Compound, Space group, Functional, Remark, Highest-frequency Γ mode without LO–TO splitting [cm^-1]
rhombohedral Ga2Al3N4As, #160, MACE-MPA-0 (machine-learned potential), without LO-TO splitting, 741